Simulation summary

| Formula | System | Theory | Remark | Integrated IR absorption intensity per cell, polarised along the surface normal [km/mol] |
|---|---|---|---|---|
| α-cristobalite SiO₂(101) with a single-silanol density of 4.9 nm⁻² | band of the Si-O stretch of O bonded to Hf and Si (mixed with the Hf-O stretch of O bonded to Hf and Si; one mode per cell) at the reacting site before the step O-HfCl3* + H2 → O-HfHCl2* + HCl (earlier: HfCl4 binds at O-H and loses Cl as HCl), lateral cell size 1.6 nm² | PBEsol | not checked against measurements | 310 |